Crystal, Case, Theory, Remark, "Reorganisation energy λ for q = +2, starting at the q = +3 equilibrium geometry [eV]", "Huang-Rhys parameter for charge state +2, from the relaxed geometry of charge state +3"
bixbyite indium oxide, "vacancy-H pair (V(O)–H(i)), net magnetization 0 μB (q = +3), 1 μB (q = +2)", HISS, one charge is never the lowest (negative U); the pair isn't bound at some charges; from an extrapolated curve; such values missed their lab check, 0.56, 19